First-principles data

SrCd2Ge2 (space group I4/mmm) by DFT (r2SCAN) -> unscreened plasma energy of free electrons 3.91 eV, least unscreened plasma energy over polarisations 3.67 eV, lowest plasmon 10.93 eV, sunlight absorbed by an opaque piece 49 %, daylight through a 10 nm film 25 %, width of hyperbolic range 0.00 eV
Pd8Cu2Ge (space group C2/m) by DFT (r2SCAN) -> unscreened plasma energy of free electrons 3.60 eV, least unscreened plasma energy over polarisations 3.05 eV, plasmonic quality −ε1/ε2 at 633 nm 0.51, sunlight absorbed by an opaque piece 33 %, daylight through a 10 nm film 24 %, width of hyperbolic range 0.00 eV
Pd3Cd2In (space group Cmmm) by DFT (r2SCAN) -> unscreened plasma energy of free electrons 7.37 eV, least unscreened plasma energy over polarisations 7.32 eV, lowest plasmon 10.48 eV, plasmonic quality −ε1/ε2 at 633 nm 1.6, sunlight absorbed by an opaque piece 26 %, daylight through a 10 nm film 54 %
V6Mo5Pt (space group Immm) by DFT (r2SCAN) -> unscreened plasma energy of free electrons 4.60 eV, least unscreened plasma energy over polarisations 4.42 eV, lowest plasmon 11.26 eV, plasmonic quality −ε1/ε2 at 633 nm 0.19, sunlight absorbed by an opaque piece 33 %, daylight through a 10 nm film 15 %
Ca3Au9Zn2 (space group Immm) by DFT (r2SCAN) -> unscreened plasma energy of free electrons 4.98 eV, least unscreened plasma energy over polarisations 4.90 eV, plasmonic quality −ε1/ε2 at 633 nm 0.86, sunlight absorbed by an opaque piece 32 %, daylight through a 10 nm film 33 %, width of hyperbolic range 0.00 eV
LaRuIn4 (space group Cmcm) by DFT (r2SCAN) -> unscreened plasma energy of free electrons 3.78 eV, least unscreened plasma energy over polarisations 3.01 eV, lowest plasmon 12.18 eV, plasmonic quality −ε1/ε2 at 633 nm 0.10, sunlight absorbed by an opaque piece 39 %, daylight through a 10 nm film 22 %
BaAgGe2 (space group Cmcm) by DFT (r2SCAN) -> unscreened plasma energy of free electrons 3.21 eV, least unscreened plasma energy over polarisations 1.04 eV, lowest plasmon 11.36 eV, sunlight absorbed by an opaque piece 54 %, daylight through a 10 nm film 34 %, width of hyperbolic range 0.62 eV
La5CoGa2 (space group Pbam) by DFT (r2SCAN) -> unscreened plasma energy of free electrons 1.97 eV, least unscreened plasma energy over polarisations 1.68 eV, lowest plasmon 11.14 eV, plasmonic quality −ε1/ε2 at 633 nm 0.06, sunlight absorbed by an opaque piece 40 %, daylight through a 10 nm film 22 %
AlSbSe4 (space group C2/m) by r2SCAN+rVV10 -> unscreened plasma energy of free electrons 1.82 eV, least unscreened plasma energy over polarisations 1.49 eV, lowest plasmon 18.55 eV, sunlight absorbed by an opaque piece 73 %, daylight through a 10 nm film 61 %, width of hyperbolic range 0.00 eV
Au6AlSn (space group C2/m) by DFT (r2SCAN) -> unscreened plasma energy of free electrons 6.33 eV, least unscreened plasma energy over polarisations 6.05 eV, plasmonic quality −ε1/ε2 at 633 nm 0.86, sunlight absorbed by an opaque piece 26 %, daylight through a 10 nm film 24 %, width of hyperbolic range 0.00 eV
BaCa2LaNi (space group P4/mmm) by DFT (r2SCAN) -> unscreened plasma energy of free electrons 2.41 eV, least unscreened plasma energy over polarisations 2.25 eV, lowest plasmon 9.56 eV, plasmonic quality −ε1/ε2 at 633 nm 0.17, sunlight absorbed by an opaque piece 43 %, daylight through a 10 nm film 34 %
TiVS2 (space group Pmma) by DFT (r2SCAN) -> unscreened plasma energy of free electrons 1.64 eV, least unscreened plasma energy over polarisations 1.47 eV, lowest plasmon 20.91 eV, sunlight absorbed by an opaque piece 58 %, daylight through a 10 nm film 39 %, width of hyperbolic range 0.00 eV